Computed values

compound; symmetry; functional; remark; magnetic moment [μB/atom]
Ge₂Hf₃Ir₃; Cmcm; DFT-r2SCAN; -; 0.00
RbTaF₆ (rubidium hexafluorotantalate); Fm-3m; r2SCAN0; -; 0.00
Bi₃O₁₀Ra₄; I4/mmm; DFT-r2SCAN; -; 0.00
AgAuBr₆Rb₂; C2/m; HSEsol; -; 0.00
AlPdTi; Cmcm; DFT-PBE; -; 0.34
CdNiO3; R-3; DFT-r2SCAN; -; 0.00
CaLuAgTe3; Imm2; DFT-r2SCAN; -; 0.00
FeIS; I2₁2₁2₁; r2SCAN+rVV10; -; 0.00
YMn2Co3; P6/mmm; DFT-r2SCAN; -; 1.84
IrN₂Th₂; I4/mmm; DFT-r2SCAN; -; 0.20
CsAuSe; I4/mmm; DFT-HSE06; -; 0.00
VO₂ (vanadium dioxide); C2/m; DFT-PBE; -; 0.00
NiCoF6; R-3; r2SCAN+U; -; 0.88
Pb₄Pd₃RbTl; P6/mmm; DFT-r2SCAN; -; 0.00
BeMnO₄Rb₂; C2; DFT-PBE; -; 0.38
Na₃CrF₆ (sodium hexafluorochromate(III)); R3; r2SCAN+U; the magnetic order is undecided; 0.30
V₅C₃H₂; C2/m; DFT-r2SCAN; -; 0.00
ZrSiO; P4/nmm; DFT-PBE; -; 0.00
tetragonal silver cadmium iodide; I-42m; HSEsol; -; 0.00
CsSbF6; R-3m; PBE0; -; 0.00
Cs2MnTeO6; P-6m2; r2SCAN+U; -; 0.00
B₂NiRuTh; C2/c; DFT-r2SCAN; -; 0.00
CrO₃Ti; Cmmm; r2SCAN+U; -; 0.00
POI3; R3m; optB86b-vdW; -; 0.00